PBEsol ΔSCF on r2SCAN+rVV10 geometries run on hydroxylated anatase TiO₂ (001) facet with 4.7 singly coordinated OH groups per nm², Cl atom (bonded to Si, and to Ti of the surface; one of 2 alike) of intact adsorbed SiHCl3, θ = 0.78 nm⁻² (remark: its lab check passed, but had no case like this; the real surface's full reconstruction is left out) finished: Cl 2p3/2 BE (vs. E_vac of the adsorbate-free surface, one-point calibration to experiment) = 204.57 eV
r²SCAN run on non-crystalline In–Ga–Zn oxide with [In]:[Ga]:[Zn] = 1:1:2, Zn atom (neighbours O at 1.83, 1.90 and 1.92 Å; nearest metal Zn at 2.84 Å; 2.75 Å from the defect) at an O vacancy (charge +2; the missing O was bonded to 2 In and 2 Zn; nearest metals Zn at 1.8 Å, In at 2.3 Å, In at 2.3 Å, Zn at 2.8 Å and Ga at 3.3 Å) (remark: such values missed their lab check; a learned potential made the glass) finished: ⁶⁷Zn NQCC (C_Q) = 56.2 MHz, η_Q = 0.43
RPBE run on P_Mo substitution at the coincidence-site-lattice interface between tetragonal MoSi₂(110) and β-Si₃N₄(0001), area per solute 0.53 nm², supercell with 3:1 surface cells, rotation angle 29.9°, in-plane strains in Si₃N₄ of 3.1% and 2.8% (remark: not checked against measurements; an idealized interface, with no sites tried inside the Si3N4) finished: solute binding energy at the most stable site relative to a substitutional site in bulk MoSi₂, negative if bound = -4.10 eV
PBEsol on r2SCAN geometries run on Co atom inserted into amorphous GeO₂, most stable site in each amorphous cell, cell-averaged (remark: not checked against measurements; a learned potential made the glass; inside a band) finished: (3+/2+) CTL above the VBM = -0.06 eV
rev-vdW-DF2 run on β-Si₃N₄(0001) functionalized with NH₂ at 6.0/nm² and NH at 6.0/nm², band of the rock of CH3 bonded to N (the 2nd highest in wavenumber of 3 such; one mode per cell) at the reacting site after the step N-Hf(NH2)(NMe2)2* + NH3 → N-Hf(NH2)2(NMe2)* + HNMe2 (earlier: Hf(NMe2)4 binds at N-H and loses NMe2 as HNMe2, then NH3 replaces the grafted group's NMe2 with NH2, releasing HNMe2), 1.5 nm² surface cell (remark: not checked against measurements; the product may have lower forms) finished: IR band intensity per simulation cell (electric field along the surface normal) = 2.3 km/mol
PBEsol ΔSCF on r2SCAN+rVV10 geometries run on pristine TiN (100) facet, surface Ti atom (bonded to 5 N, and to N of the adsorbate; 0.2 Å above the adsorbate-free surface's top heavy atom) beside the adsorbed product of the step SiH2(NHtBu)2 → SiH2(NHtBu)* + NHtBu*, θ = 0.86 nm⁻² (remark: its lab check passed, but had no case like this; the program warned about the relaxation's electronic state; its calibration, in a metal, may not carry over; the product may have lower forms) finished: Ti 2p3/2 binding energy (referenced to the Fermi level, calibrated to one measured line) = 455.19 eV
r2SCAN ΔSCF on r2SCAN+rVV10 geometries run on (001)-oriented monoclinic HfO₂ after surface hydroxylation (7.6 × 10¹⁴ OH/cm² in bridging sites), surface Hf atom (bonded to 6 O, and to O of the adsorbate; 1.1 Å below the adsorbate-free surface's top heavy atom) beside intact adsorbed H2O, θ = 0.95 nm⁻² (remark: its lab check passed, but had no case like this; less sure for a transition metal in a compound) finished: ΔBE(Hf 4f7/2) vs. the substrate peak = 0.11 eV, Hf 4f7/2 CLS in the initial-state approximation, relative to the substrate peak = -0.14 eV, core-hole screening contribution to the Hf 4f7/2 BE shift relative to the substrate signal = 0.25 eV
GGA-PBEsol run on Ba:Hf₀.₅Zr₀.₅O₂ in the antipolar Pbca phase, 3.12 cation% Ba, with compensating V_O on 1.56% of O sites, coherent with the (001) plane of the polar phase at 0% biaxial strain, in its own most stable orientation, one SQS supercell (Zr₁₆Hf₁₅BaO₆₃) (remark: not checked against measurements) finished: relative energy (polar Pca2_1 film = 0) = -13.4 meV per formula unit
PBEsol on HSE06 geometries run on amorphous HfO₂ on an amorphous InGaZnO₄ substrate, Sn on Ga's site (charge +1; 3.3 Å into the amorphous InGaZnO4 from the interface; nearest its centre are Sn at 0.0 Å, O at 2.0 Å and O at 2.0 Å) in a stack (remark: atoms' shifts narrowly missed their lab check; one small model of the interface; includes a wider rearrangement of the stack) finished: initial-state Ga 2p core-electron binding energy shift (ΔCEBE) induced by the defect on one atom lying 3.0 Å from its centre, the lower in value of 2 classes at that radius = -0.08 eV, initial-state Ga 2p core-electron binding energy shift (ΔCEBE) induced by the defect on one atom lying 3.0 Å from its centre, the higher in value of 2 classes at that radius = 0.67 eV, defect-induced initial-state ΔE_B(In 3d) for one atom at a distance of 3.2 Å from the defect center = 0.14 eV, defect-induced initial-state ΔE_B(Ga 2p) for one atom at a distance of 3.3 Å from the defect center = 0.23 eV, defect-induced initial-state ΔE_B(Zn 2p) for one atom at a distance of 3.5 Å from the defect center = 0.26 eV, defect-induced initial-state ΔE_B(O 1s) for one atom at a distance of 3.6 Å from the defect center = 0.03 eV
r2SCAN on HSE06 geometries run on hexagonal La2O3 (space group P-3m1), Y on La's site next to a vacancy of O, charge +1, spin 1/2, on the O site with 6 La at a mean 2.73 Å, about Cs symmetry finished: total spin population on the La atoms = 0.62 electrons, total spin population on the O atoms = 0.27 electrons, total spin population on the Y atoms = 0.10 electrons
GGA-PBEsol run on cubic Mo (molybdenum) (space group Im3̄m), random substitution of molybdenum by chlorine, 6.0 defects per 100 lattice sites finished: typical Cl–Cl nearest-neighbor distance = 3.21 angstrom, typical shortest Cl–Mo distance for each Cl atom = 2.41 angstrom, typical Mo–Mo nearest-neighbor distance = 2.66 angstrom
r2SCAN molecular dynamics run on Si(100)-(2×1), with one Br on each dimer atom, one impact of a neutral 25 eV Cl atom, incident along the normal, aimed at a point 0.1 Å from the highest Si atom, on a line that passes 0.77 Å from Br 2.1 Å above the top and 0.10 Å from Si at the top, slab at 0 K, depths below the host's highest atom, negative above it (remark: one trajectory, not a mean) finished: kinetic energy of the impinging particle at a simulation time of 31.7 fs = 10.11 eV, kinetic energy of the impinging particle at a simulation time of 40.2 fs = 9.87 eV, kinetic energy of the impinging particle at a simulation time of 66.3 fs = 3.51 eV, kinetic energy of the impinging particle at a simulation time of 96 fs = 3.53 eV, kinetic energy of the impinging particle at a simulation time of 110.3 fs = 3.54 eV, kinetic energy of the impinging particle at a simulation time of 139.1 fs = 3.52 eV
r2SCAN+rVV10 run on shorted metal-ferroelectric-metal structure of Pca2_1 Hf₀.₅Zr₀.₅O₂(111) with Ru(0001) as top and bottom electrodes, 6 cation planes thick, ordered alloy, hcp Ru strained to fit the film, abrupt single-domain model, polarization counted from cubic fluorite, with Mg in place of all the outermost cations and 1 O removed for each outermost cation at its top interface (remark: not checked against measurements) finished: difference in electron barrier height averaged over both contacts (upward minus downward polarisation) = -0.44 eV, energy of the up-polarized state relative to the down-polarized state = 0.00 J/m^2, voltage on the top electrode that equalizes the depths of the two ferroelectric wells, to first order = 0.00 V
r2SCAN+rVV10 run on tetragonal KNbO₃(001) thin film (space group P4mm) with vanadium (001) top and bottom electrodes shorted together, 17 cation planes thick, ending in KO, bcc V strained to fit the film, started as one domain (remark: not checked against measurements) finished: principal strain ε_min of the electrode constrained to the film lattice (negative if compressive) = -5.8 %, major principal strain imposed on the electrode to fit the film (positive in tension) = -5.8 %
ωB97M-V/C-PCM//B3LYP-D4 run on aqueous reaction between the OH⁻ anion and SiF₃-CH₂CH₂SiH₃ (a cluster analogue of SiC or SiCO) that breaks the Si–C linkage, 3 additional explicit water molecules, 1 M etchant, associative mechanism (remark: this method missed its lab check; the change with temperature is unreliable) finished: log10 of the Eyring rate constant per bond (s⁻¹) at 80 °C and 1 M etchant = -8.0
HSE06 on r2SCAN geometries run on amorphous Ga-Zn mixed oxide with a molar Ga-to-Zn ratio of 5:1, Ga atom (with a share of the trapped electrons; neighbours O at 1.92, 1.95, 2.00 and 2.01 Å; nearest metal Ga at 2.53 Å; 1.65 Å from the defect) at an O vacancy (charge 0; the missing O was bonded to 3 Ga; nearest metals Ga at 1.5 Å, Ga at 1.6 Å, Ga at 2.3 Å, Ga at 3.4 Å and Ga at 3.4 Å) (remark: such values missed their lab check; a learned potential made the glass) finished: ⁷¹Ga quadrupolar coupling constant C_Q = -18.3 MHz, η_Q = 0.44